ZrHfSO [P3m1] was studied in GGA-PBEsol, where its softest optical mode frequency at q = 0 (negative if unstable) equals 133.9 cm^-1.
NiAs-type ScTe [P63/mmc] (+1% biaxial strain in the (0001) plane) was studied in GGA-PBEsol, where its softest optical mode frequency at q = 0 (negative if unstable) equals 119.8 cm^-1.
Within GFN1-xTB (tight binding), SnSi5C6 [Cm] is found to have a softest optical mode frequency at q = 0 (negative if unstable) of 122.2 cm^-1.
Fe4NbHf [F-43m] was studied in SevenNet-0 (machine-learned potential), where its softest optical mode frequency at q = 0 (negative if unstable) equals 99.15 cm^-1.
Within DFT-LDA, a sheet of CoCl2 (+2.4% biaxial strain in its plane) is found to have a softest optical mode frequency at q = 0 (negative if unstable) of 153.6 cm^-1.
GeSi5C6 [P3m1] was studied in GGA-PBEsol, where its softest optical mode frequency at q = 0 (negative if unstable) equals 119.8 cm^-1, its direction-averaged optical dielectric constant equals 7.313, its n_∞ (orientational average) equals 2.704 and its n_e − n_o equals 0.053.
SnS [P6_3mc] (on the lattice of PbS) was studied in r2SCAN+rVV10, where its softest optical mode frequency at q = 0 (negative if unstable) equals 38.26 cm^-1.
Within GGA-PBE, InPO3 [R32] is found to have a softest optical mode frequency at q = 0 (negative if unstable) of -410.7 cm^-1.
Within r2SCAN meta-GGA, Ge [P6_3/mmc] is found to have a softest optical mode frequency at q = 0 (negative if unstable) of -56.96 cm^-1.
RuWN2 [P3m1] was studied in GGA-PBEsol, where its softest optical mode frequency at q = 0 (negative if unstable) equals 86.03 cm^-1.
zinc-blende CuBr (+1.6% uniaxial strain along [110], other dimensions held) was studied in PET-MAD-S 1.6 (machine-learned potential), where its softest optical mode frequency at q = 0 (negative if unstable) equals 127.8 cm^-1.
Within r2SCAN meta-GGA, Ti3SrBa2O9 [Pmm2] is found to have a softest optical mode frequency at q = 0 (negative if unstable) of -106.9 cm^-1.